- TaNb$_{14}$Mo (P4/mmm, tetragonal): DFT (r2SCAN) closest Nb–Mo contact distance 2.82 angstrom, smallest niobium–niobium separation d$_{min}$ 2.84 angstrom, closest Ta–Nb contact distance 2.86 angstrom